Computed values

compound & symmetry & functional & result & experiment \\
\hline
AgLi$_3$Pu$_2$Se$_6$ & C2/m & r2SCAN shifted to the HSE06 gap & long-wavelength refractive index 3.28; ε$_{inf}$ 10.8; index of refraction at 589 nm 2.48; long-wavelength refractive-index anisotropy 0.718; birefringence at 589 nm 0.569; optical absorption edge at 1 μm⁻¹ (direct transitions only) 0.99 eV & - \\
Cu$_2$C$_3$N$_3$H$_5$I$_2$ & P$\bar{1}$ & r2SCAN+rVV10 shifted to the HSE06 gap & long-wavelength refractive index 1.95; ε$_{inf}$ 3.81; index of refraction at 589 nm 2.02; long-wavelength refractive-index anisotropy 0.110; birefringence at 589 nm 0.115; Abbe value 18 & - \\
KNbS6 & Cc & r2SCAN shifted to the HSE06 gap & long-wavelength refractive index 2.43; ε$_{inf}$ 5.89; index of refraction at 589 nm 2.62; long-wavelength refractive-index anisotropy 0.192; birefringence at 589 nm 0.232; optical absorption edge at 1 μm⁻¹ (direct transitions only) 2.68 eV & - \\
CoFeS$_2$ & Aem2 & r2SCAN+rVV10 shifted to the HSE06 gap & long-wavelength refractive index 3.26; ε$_{inf}$ 10.6; index of refraction at 589 nm 3.95; long-wavelength refractive-index anisotropy 1.234; birefringence at 589 nm 1.914; optical absorption edge at 1 μm⁻¹ (direct transitions only) 1.90 eV & - \\
Mg$_2$MnO$_4$Zn & I$\bar{4}$2m & r2SCAN+U shifted to the HSE06 gap & long-wavelength refractive index 1.80; ε$_{inf}$ 3.26; index of refraction at 589 nm 1.86; long-wavelength refractive-index anisotropy 0.006; birefringence at 589 nm 0.014; optical absorption edge at 1 μm⁻¹ (direct transitions only) 2.74 eV & - \\
LaN$_2$PaTe & I4mm & r2SCAN shifted to the HSE06 gap & long-wavelength refractive index 3.01; ε$_{inf}$ 9.06; index of refraction at 589 nm 3.54; long-wavelength refractive-index anisotropy 0.210; birefringence at 589 nm 0.447; optical absorption edge at 1 μm⁻¹ (direct transitions only) 2.11 eV & - \\
AgGeS$_7$Y$_3$ & P6$_3$ & r2SCAN shifted to the HSE06 gap & long-wavelength refractive index 2.61; ε$_{inf}$ 6.81; index of refraction at 589 nm 2.77; long-wavelength refractive-index anisotropy 0.016; birefringence at 589 nm 0.026; Abbe value 13 & - \\
C12H12CdN4O5S & P-1 & r2SCAN+rVV10 shifted to the HSE06 gap & long-wavelength refractive index 1.74; ε$_{inf}$ 3.02; index of refraction at 589 nm 1.78; long-wavelength refractive-index anisotropy 0.202; birefringence at 589 nm 0.236; Abbe value 22 & - \\
I$_2$O$_2$Pb$_2$Zn & C2/m & r2SCAN+rVV10 shifted to the HSE06 gap & long-wavelength refractive index 2.47; ε$_{inf}$ 6.11; index of refraction at 589 nm 2.63; long-wavelength refractive-index anisotropy 0.230; birefringence at 589 nm 0.293; Abbe value 12 & - \\
K2PS5 & P-1 & r2SCAN+rVV10 shifted to the HSE06 gap & long-wavelength refractive index 2.07; ε$_{inf}$ 4.28; index of refraction at 589 nm 2.16; long-wavelength refractive-index anisotropy 0.249; birefringence at 589 nm 0.298; Abbe value 15 & - \\
CdLaRbSe$_3$ & Cmcm & r2SCAN+rVV10 shifted to the HSE06 gap & long-wavelength refractive index 2.30; ε$_{inf}$ 5.28; index of refraction at 589 nm 2.44; long-wavelength refractive-index anisotropy 0.106; birefringence at 589 nm 0.130; Abbe value 11 & - \\
F$_8$InNa$_2$Zn & P2/m & r2SCAN shifted to the HSE06 gap & long-wavelength refractive index 1.63; ε$_{inf}$ 2.67; index of refraction at 589 nm 2.14; long-wavelength refractive-index anisotropy 0.210; birefringence at 589 nm 0.296; optical absorption edge at 1 μm⁻¹ (direct transitions only) 1.88 eV & - \\
CrGeSe$_3$ & R$\bar{3}$ & r2SCAN+rVV10 shifted to the HSE06 gap & long-wavelength refractive index 3.04; ε$_{inf}$ 9.23; index of refraction at 589 nm 3.70; long-wavelength refractive-index anisotropy 0.394; birefringence at 589 nm 0.613; optical absorption edge at 1 μm⁻¹ (direct transitions only) 1.94 eV & - \\
pure-silica ZSM-23 (O$_2$Si) & Pmmn & r2SCAN shifted to the HSE06 gap & long-wavelength refractive index 1.38; ε$_{inf}$ 1.91; index of refraction at 589 nm 1.39; long-wavelength refractive-index anisotropy 0.001; birefringence at 589 nm 0.001; Abbe value 87 & O2Si (phase not stated): electronic permittivity = 2.3 (square of refractive index); O2Si (quartz): refractive index = 1.544 (at 589 nm, uniaxial crystal); O2Si (quartz, P3121): size of the birefringence = 0.009 (amethyst quartz) \\
CdSb2 & P43212 & r2SCAN+rVV10 shifted to the HSE06 gap & long-wavelength refractive index 3.43; ε$_{inf}$ 11.7; index of refraction at 589 nm 4.47; long-wavelength refractive-index anisotropy 0.071; birefringence at 589 nm 0.070; optical absorption edge at 1 μm⁻¹ (direct transitions only) 1.35 eV & - \\
FrTe$_2$Y & R$\bar{3}$m & r2SCAN shifted to the HSE06 gap + spin-orbit coupling & long-wavelength refractive index 2.49; ε$_{inf}$ 6.22; index of refraction at 589 nm 2.85; long-wavelength refractive-index anisotropy 0.069; birefringence at 589 nm 0.115; optical absorption edge at 1 μm⁻¹ (direct transitions only) 2.39 eV & - \\
YCuTe2 & P2/m & r2SCAN+rVV10 shifted to the HSE06 gap & long-wavelength refractive index 3.26; ε$_{inf}$ 10.6; index of refraction at 589 nm 4.41; long-wavelength refractive-index anisotropy 0.074; birefringence at 589 nm 0.397; optical absorption edge at 1 μm⁻¹ (direct transitions only) 1.32 eV & - \\
Cl$_6$HfLi$_2$ & P$\bar{3}$1c & r2SCAN+rVV10 shifted to the HSE06 gap & long-wavelength refractive index 1.82; ε$_{inf}$ 3.30; index of refraction at 589 nm 1.85; long-wavelength refractive-index anisotropy 0.023; birefringence at 589 nm 0.025; Abbe value 34 & - \\
C$_{18}$H$_{32}$MnN$_2$O$_8$P$_2$ & P$\bar{1}$ & r2SCAN+rVV10 shifted to the HSE06 gap & long-wavelength refractive index 1.64; ε$_{inf}$ 2.70; index of refraction at 589 nm 1.68; long-wavelength refractive-index anisotropy 0.199; birefringence at 589 nm 0.247; optical absorption edge at 1 μm⁻¹ (direct transitions only) 2.43 eV & - \\
InNbO$_4$ & Pnc2 & r2SCAN shifted to the HSE06 gap & long-wavelength refractive index 2.14; ε$_{inf}$ 4.56; index of refraction at 589 nm 2.19; long-wavelength refractive-index anisotropy 0.131; birefringence at 589 nm 0.144; Abbe value 29 & - \\
Bi$_2$S$_4$Sr & Cmcm & r2SCAN shifted to the HSE06 gap + spin-orbit coupling & long-wavelength refractive index 3.43; ε$_{inf}$ 11.8; index of refraction at 589 nm 4.10; long-wavelength refractive-index anisotropy 0.303; birefringence at 589 nm 0.390; optical absorption edge at 1 μm⁻¹ (direct transitions only) 1.00 eV & - \\
Ba$_3$O$_5$TeYb$_2$ & P4/mmm & r2SCAN shifted to the HSE06 gap & long-wavelength refractive index 2.03; ε$_{inf}$ 4.12; index of refraction at 589 nm 2.10; long-wavelength refractive-index anisotropy 0.026; birefringence at 589 nm 0.035; Abbe value 15 & - \\
KGeICl2 & P21/m & r2SCAN+rVV10 shifted to the HSE06 gap & long-wavelength refractive index 2.08; ε$_{inf}$ 4.31; index of refraction at 589 nm 2.25; long-wavelength refractive-index anisotropy 0.558; birefringence at 589 nm 0.868; optical absorption edge at 1 μm⁻¹ (direct transitions only) 3.01 eV & - \\
Cl$_3$NaPb & Cmcm & r2SCAN shifted to the HSE06 gap + spin-orbit coupling & long-wavelength refractive index 1.96; ε$_{inf}$ 3.84; index of refraction at 589 nm 2.03; long-wavelength refractive-index anisotropy 0.030; birefringence at 589 nm 0.028; Abbe value 17 & - \\